Computed values

Li2AgLaBr6 in R3, #146 / r2SCAN+rVV10 / band centre from the valence band top (filled shells, Br 4p) -1.95 eV